Computed values

DFT (r2SCAN) run on Nd2TiO5 (Pnma) (remark: 4f levels left out) finished: convex hull distance ΔE_hull = 0.0 meV per atom, crystallographic density D_x = 5.83 g/cm³
DFT (r2SCAN) run on double perovskite TaNdSr2O6 (remark: 4f levels left out) finished: convex hull distance ΔE_hull = 0.0 meV per atom, crystallographic density D_x = 6.70 g/cm³, E_form (SOC) = -3.357 eV/atom
r2SCAN+rVV10 run on SrCl2·2H2O (C2/c) finished: convex hull distance ΔE_hull = 0.0 meV per atom, cohesion energy = 3.90 eV/atom, crystallographic density D_x = 2.75 g/cm³; vs expt.: density = 2.67 g/cm³
r2SCAN+U run on LiMnVO4 (Cmcm) finished: convex hull distance ΔE_hull = 0.0 meV per atom, crystallographic density D_x = 3.71 g/cm³